m-ZrO2, S_O defect, charge -1, spin 1/2, on the O site with 3 Zr at a mean 2.09 Å, about C1 symmetry, nucleus: O with 4 Zr at 2.14 to 2.23 Å, 2.17 Å from the atom with the most spin / DFT-HSE06 / isotropic ¹⁷O hyperfine coupling a: 1.86 MHz / axial ¹⁷O hyperfine coupling b (A∥ = a + 2b): -2.52 MHz / quadrupole coupling eQVzz/h of ¹⁷O: -0.88 MHz / field-gradient asymmetry η: 0.57 / net spin on the atom (in its Voronoi cell): 0.035 electrons / net p spin on the atom (in its PAW sphere): 0.001 electrons
HfZrO4 [Pc, #7], F_O-F_O complex, polar orthorhombic phase, Hf and Zr in alternate (001) planes, charge +1, spin 1/2, on the O site with 1 Hf and 2 Zr at a mean 2.11 Å and the O site with 2 Hf and 1 Zr at a mean 2.11 Å, about C1 symmetry, nucleus: O with 2 Hf at 2.02 to 2.15 Å and 1 Zr at 2.14 Å, 3.52 Å from the atom with the most spin / PBEsol on HSE06 geometries (remark: this charge is never the stable one) / isotropic ¹⁷O hyperfine coupling a: -14.2 MHz / axial ¹⁷O hyperfine coupling b (A∥ = a + 2b): -1.85 MHz / quadrupole coupling eQVzz/h of ¹⁷O: 1.47 MHz / net spin on the atom (in its Voronoi cell): 0.038 electrons